According to r2SCAN, ZrNbO4 (space group C2/c) has a net moment of 0.00 μB per atom.
At the r2SCAN level, Zr6Ta2NbC2N7 (space group P63mc) shows a net moment of 0.00 μB per atom.
At the r2SCAN+rVV10 level, ScAgGa (space group P63/mmc) (remark: the magnetic order is undecided) shows a net moment of 0.05 μB per atom.
According to r2SCANh, CuFe(BO3)2 (space group R-3) has a net moment of 0.30 μB per atom.
According to r2SCAN, TaCO4 (space group R-3) has a net moment of 0.00 μB per atom.
According to r2SCAN, Fe9Al13Ge2 (space group P2/m) has a net moment of 0.00 μB per atom.
According to r2SCAN, SiO2 (space group P2/m) has a net moment of 0.00 μB per atom.
According to r2SCAN, Nb2In (space group I4/mmm) has a net moment of 0.00 μB per atom.